Computed values

Task: estimate the PET-OMat-S (machine-learned potential) result for manganese replacing scandium (Mn<sub>Sc</sub>) (14-fold site) in Sc<sub>5</sub>Ge<sub>3</sub> (#69) (1 in every 20 substituted).
Answer: substitution energy 1.2 eV

Q: What does hybrid DFT (HSE06) give for Zn<sub>10</sub>STe<sub>9</sub> (#1)?
A: The calculated largest energy gap near the Fermi level is 1.711 eV and the calculated electronic gap between occupied and empty levels is 1.711 eV.

Task: estimate the DFT (PBEsol) result for the (101) surface of Y5PtAu4 (P4/mmm) (6.9 Å film).
Answer: surface energy γ 1.3 J m-2

Task: estimate the DFT (r2SCAN) result for Mg substituting for Al (site 1 of 3) in GaAl5As4Sb2 (P2) (1 in 10).
Answer: substitution energy 0.6 eV

Q: What does DFT (LDA) give for a neutral aluminum-on-rhodium antisite defect (Al<sub>Rh</sub>) (site 1 of 2) in Rh<sub>3</sub>CuAl<sub>4</sub> (#47) (periodic cell with 32 atoms)?
A: The mean density of states in a window of roughly ±0.4 eV centred on E<sub>F</sub> is 0.357 states/eV per atom.

Q: What does hybrid DFT (HSE06) give for the Pb<sub>3</sub>Sn<sub>2</sub>Se<sub>2</sub>Te<sub>3</sub> (11-20) surface (#160) (slab thickness = 6.6 Å)?
A: The calculated energy band gap is 0.9 eV.

Q: What does rVV10 give for WTiMo₂Se₇S (P1) (close pair)?
A: The mean density of states in a window of roughly ±0.4 eV centred on E<sub>F</sub> is 0.408 states/eV per atom and the E<sub>int</sub> of the pair (< 0 for attraction) is 0.031 eV.

Task: estimate the DFT (PBEsol) result for W<sub>3</sub>MoC<sub>4</sub> (#187).
Answer: lowest optical-branch frequency at the BZ center (negative for an imaginary mode) 122.2 1/cm

Q: What does DFT (r2SCAN) give for Ba<sub>4</sub>Mg<sub>4</sub>Ag<sub>4</sub>AlGa<sub>3</sub> (#160)?
A: The mean density of states in a window of roughly ±0.4 eV centred on E<sub>F</sub> is 0.574 states/eV per atom and the enthalpy of mixing ΔH<sub>mix</sub> from the R3m end members BaMgAgGa and BaMgAgAl is -0.045 meV atom⁻¹.

Q: What does r2SCAN+D3(BJ)-ATM give for the Sr<sub>3</sub>CaS<sub>4</sub> (110) surface (#123) (slab thickness = 11.8 Å)?
A: The conduction band minimum below the vacuum level is 1.9 eV.

Task: estimate the HSEsol result for Zr<sub>2</sub>Mo<sub>3</sub>Ge<sub>4</sub> (#14).
Answer: mean density of states in a window of roughly ±0.4 eV centred on E<sub>F</sub> 0.508 states/eV per atom

Task: estimate the hybrid DFT (HSE06) result for In substituting for Sn in CdSnPSb (I212121) (1 in 8).
Answer: substitution energy 0.2 eV

Task: estimate the DFT (r2SCAN) result for Ti<sub>6</sub>ZnGa (#200).
Answer: mean density of states in a window of roughly ±0.4 eV centred on E<sub>F</sub> 1.070 states/eV per atom

Task: estimate the DFT (r2SCAN) result for Zr<sub>3</sub>Ni<sub>4</sub>BiAsSb<sub>2</sub> (#23).
Answer: orientationally averaged effective hole mass (harmonic average) 0.505 m_0 and enthalpy of mixing ΔH<sub>mix</sub> from the I-42m end members Zr<sub>3</sub>Ni<sub>4</sub>Bi<sub>2</sub>Sb<sub>2</sub> and Zr<sub>3</sub>Ni<sub>4</sub>As<sub>2</sub>Sb<sub>2</sub> 10.86 meV atom⁻¹

Q: What does hybrid DFT (HSE06) give for strontium replacing barium (Sr<sub>Ba</sub>) in BaNb<sub>4</sub>O<sub>6</sub> (#123) (1 in every 4 substituted)?
A: The mean density of states in a window of roughly ±0.4 eV centred on E<sub>F</sub> is 0.163 states/eV per atom.

Task: estimate the hybrid DFT (HSE06) result for the PuTe<sub>2</sub> (100) surface (#129) (slab thickness = 10.9 Å).
Answer: net magnetic moment μ 1.6 μB per atom